La₃P₂Te (Immm) by HSE06 hybrid DFT -> volume 29.5 Å³ per atom
SrSb2SnO6 (R3) by DFT-LDA (remark: doubtful: it relaxed to a cell whose proportions differ from the given one's by over 8%) -> volume 14.8 Å³ per atom
TiCo₄Ge₃ (I4/mmm) by PET-OMat-S (machine-learned potential) -> volume 12.4 Å³ per atom
Mo₃S₃Se₂Te (Cm), +0.75% (001) biaxial strain by GFN1-xTB (tight binding) (remark: doubtful: it relaxed to a cell whose proportions differ from the given one's by over 8%) -> volume 19.1 Å³ per atom
Cu₂SnTe₃ (Imm2), +1% (010) biaxial strain by r2SCAN+SOC -> volume 29.1 Å³ per atom
Nb₂CSi (Pmn2₁) by r2SCAN meta-GGA -> volume 14.4 Å³ per atom
Pt3RhCu2Al6 (I4mm), +2% biaxial strain in the (001) plane by r2SCAN meta-GGA -> volume 14.0 Å³ per atom
Nb₄Mn (I4/m), +1% (001) biaxial strain by r2SCAN meta-GGA -> volume 16.7 Å³ per atom